Calculated properties

DFT-PBEsol predicts that ZrTiGe2Si2 (F222) has an atomic volume of 16 A^3/atom.
rev-vdW-DF2 predicts that rhombohedral Sc<sub>2</sub>Bi<sub>2</sub>S<sub>3</sub> (R-3m) has an atomic volume of 26 A^3/atom.
DFT-PBEsol predicts that rhombohedral In<sub>2</sub>GaAlO<sub>6</sub> (R3) has an atomic volume of 11 A^3/atom.
rev-vdW-DF2 gives Ga2ScB3As6 (P3m1) an atomic volume of 17 A^3/atom.